Q: What does r²SCAN give for RhSn$_2$ (I4/mcm, tetragonal) (at 300 kelvin) (remark: metallic, and in good metals electrons carry most of the heat; the lattice part leaves out scattering by electrons, so may be too high)?
A: The electronic thermal conductivity from the Wiedemann–Franz law at 300 K is 39 W/(m K), the lattice thermal conductivity κ$_L$ of an individual 100 nm crystallite along the a axis is 1.9 W/(m K), the intragrain lattice thermal conductivity along b for a grain size of 100 nm is 1.9 W/(m K) and the intragranular κ$_{lat}$ along the c axis (grain size 100 nm) is 2.0 W/(m K).

Task: estimate the r²SCAN result for Ti$_8$CN$_7$ (Fm$\bar{3}$m, cubic) (at 300 kelvin) (remark: metallic, and in good metals electrons carry most of the heat; the lattice part leaves out scattering by electrons, so may be too high).
Answer: electronic thermal conductivity from the Wiedemann–Franz law at 300 K 35 W/(m K), κ$_{lat}$ 45 W/(m K), lattice thermal conductivity κ$_{pure}$ of isotopically pure material 49 W/(m K), lattice thermal conductivity at a crystallite size of 100 nm 17 W/(m K), thermal diffusivity due to phonons 14 mm²/s, volumetric heat capacity at constant volume 3.15 MJ/(m³ K) and heat-capacity-weighted mean anharmonic linewidth relative to frequency (%) 1.0

Task: estimate the r²SCAN result for WAl$_{12}$ (Im$\bar{3}$, cubic) (at 300 kelvin) (remark: metallic, and in good metals electrons carry most of the heat; the lattice part leaves out scattering by electrons, so may be too high).
Answer: electronic thermal conductivity from the Wiedemann–Franz law at 300 K 31 W/(m K), κ$_{lat}$ 5.2 W/(m K), lattice thermal conductivity κ$_{pure}$ of isotopically pure material 5.2 W/(m K), lattice thermal conductivity at a crystallite size of 100 nm 3.8 W/(m K), thermal diffusivity due to phonons 2.3 mm²/s, volumetric heat capacity at constant volume 2.25 MJ/(m³ K) and heat-capacity-weighted mean anharmonic linewidth relative to frequency (%) 1.4

Q: What does r²SCAN give for MAX-phase Ti$_2$GaN (at 300 kelvin) (remark: metallic, and in good metals electrons carry most of the heat; the lattice part leaves out scattering by electrons, so may be too high)?
A: The electronic thermal conductivity from the Wiedemann–Franz law at 300 K is 33 W/(m K), the κ$_{lat}$ is 18 W/(m K), the lattice thermal conductivity κ$_{pure}$ of isotopically pure material is 19 W/(m K), the lattice thermal conductivity at a crystallite size of 100 nm is 10 W/(m K), the thermal diffusivity due to phonons is 6.9 mm²/s, the volumetric heat capacity at constant volume is 2.60 MJ/(m³ K) and the heat-capacity-weighted mean anharmonic linewidth relative to frequency (%) is 0.73.